Compound  Space group  Functional  Electron effective mass along the b axis [m_0]  Conduction-band effective mass at 5° from the normal to the (001) plane [m_0]  Electron effective mass in a direction tilted 5 degrees from the a axis [m_0]
BaTeO₄  P2₁/c  r²SCAN  0.53  0.60  0.73